DFT results

Crystal  System  Theory  out-of-plane translational kinetic energy of the Ga(OH) group at time 151.3 fs [eV]  out-of-plane translational kinetic energy of the Ga(OH) group at time 193.3 fs [eV]
GaN(0001) with OH on three in four of the top Ga atoms and H₂O on the rest  recoil ejection of Ga(OH) from the surface, kick along the outward normal to the group Ga(OH) as a whole, which has 3 Ga-N bonds to the surface and whose Ga lies 2.34 Å below the highest atom, 1.05 nm² cell at 0 K, one trajectory after a recoil of 11.01 eV  r²SCAN molecular dynamics  0.65  0.61